We ran mBEEF on AuPtS2 [P2/m, No. 10] and found that its mean density of states in a window of roughly ±0.2 eV centred on E_F is 0.195 states/eV per atom.
When Al2GaAu2 [Cmc21, No. 36] is calculated with r²SCAN (remark: doubtful), the mean density of states in a window of roughly ±0.2 eV centred on E_F is 0.287 states/eV per atom.
We ran HLE17 on Ag7Ir [Fm-3m, No. 225] (P = 12 GPa) and found that its mean density of states in a window of roughly ±0.2 eV centred on E_F is 0.286 states/eV per atom.
When NiAs-type SnIr [P63/mmc, No. 194] (+1.5% (11-20) biaxial strain) is calculated with LDA, the mean density of states in a window of roughly ±0.2 eV centred on E_F is 0.389 states/eV per atom, the mean Fermi velocity ⟨v_F⟩ is 7.845 10⁵ m/s, the ΔE vs. the undeformed cell is 4.864 meV atom⁻¹ and the mean biaxial stress (tension positive) is 2.626 GPa.
We ran r²SCAN on W8Ni [I4/mmm, No. 139] (at the lattice parameters of TiW8) and found that its mean density of states in a window of roughly ±0.2 eV centred on E_F is 0.706 states/eV per atom.
When Fe3C2 [Cmcm, No. 63] is calculated with HISS (remark: doubtful: it relaxed to a cell whose proportions differ from the given one's by over 8%), the mean density of states in a window of roughly ±0.2 eV centred on E_F is 0.146 states/eV per atom, the spin polarisation in the vicinity of the Fermi level is 59.81 % and the largest single-site spin moment (m_max) is 2.937 Bohr magnetons.
We ran GGA-PBEsol on Rb2Sc2Sb2S [I4/mmm] and found that its mean density of states in a window of roughly ±0.2 eV centred on E_F is 0.266 states/eV per atom.
When Ru2ScKO6 [P4/mmm, No. 123] (P = 6 GPa) is calculated with AM05, the mean density of states in a window of roughly ±0.2 eV centred on E_F is 0.568 states/eV per atom.
When scandium monoantimonide (ScSb) [Pm-3m, No. 221] is calculated with vdW-DF-cx, the mean density of states in a window of roughly ±0.2 eV centred on E_F is 1.318 states/eV per atom.
When Cu3Au-type PtNi3 is calculated with GGA-PBEsol, the mean density of states in a window of roughly ±0.2 eV centred on E_F is 1.627 states/eV per atom, the spin polarisation in the vicinity of the Fermi level is -64.59 %, the Hill-averaged shear modulus G_H is 102.5 GPa, the VRH-averaged elastic modulus E is 268.6 GPa, the stiffness matrix element C11 is 320.2 GPa and the stiffness matrix element C12 is 194.7 GPa.
We ran GGA-PBEsol on TaN [P-62m] and found that its mean density of states in a window of roughly ±0.2 eV centred on E_F is 0.098 states/eV per atom and its total energy with respect to the WC structure type is -5.830 meV atom⁻¹.
When InCoTiZr [P4mm, No. 99] is calculated with PBEsol+SOC, the mean density of states in a window of roughly ±0.2 eV centred on E_F is 1.000 states/eV per atom.
When TiZrHfTe6 [Cm, No. 8] (uniaxially strained by +2% along [010]) is calculated with rev-vdW-DF2, the mean density of states in a window of roughly ±0.2 eV centred on E_F is 0.375 states/eV per atom, the ΔE vs. the undeformed cell is 2.236 meV atom⁻¹ and the uniaxial tensile stress (negative in compression) is 1.276 GPa.
We ran WC on InBiS2 [R-3m] and found that its mean density of states in a window of roughly ±0.2 eV centred on E_F is 0.141 states/eV per atom, its Hill-averaged shear modulus G_H is 17.48 GPa, its VRH-averaged elastic modulus E is 47.98 GPa, its stiffness matrix element C11 is 86.20 GPa, its stiffness matrix element C12 is 38.45 GPa and its stiffness matrix element C13 is 34.02 GPa.
We ran GGA-PBEsol on ordered Sn0.5Ge0.5 [P63/mmc, No. 194] (remark: doubtful: it relaxed to a cell whose proportions differ from the given one's by over 8%) and found that its mean density of states in a window of roughly ±0.2 eV centred on E_F is 0.526 states/eV per atom, its mean Fermi velocity ⟨v_F⟩ is 10.54 10⁵ m/s and its energy relative to the Amm2 phase is 37.52 meV atom⁻¹.
We ran BLYP on Zn2RuTi3 [P4/mmm, No. 123] and found that its mean density of states in a window of roughly ±0.2 eV centred on E_F is 0.495 states/eV per atom.